NbPd3 (P63/mmc), neutral Pd vacancy by r2SCAN with the RPA's correction → energy of a vacancy of Pd with the RPA's correction 2.52 eV
hexagonal PrPd3Be2 (P6/mmm, hexagonal), neutral Pd-site vacancy by r2SCAN with the RPA's correction → energy of a vacancy of Pd with the RPA's correction 2.87 eV